{"formula": "zinc blende Si₀.₅Ge₀.₅", "case": "(1 1 0) surface, H-passivated thin film, t = 4.0 Å", "xc": "SevenNet-l3i5 (machine-learned potential)", "surface energy γ relative to the bulk crystal and gas-phase H₂ [J/m^2]": 0.219}
{"formula": "germanium", "case": "(0 0 1) surface, H-passivated thin film, t = 8.5 Å", "xc": "DFT (LDA)", "surface energy γ relative to the bulk crystal and gas-phase H₂ [J/m^2]": 0.276}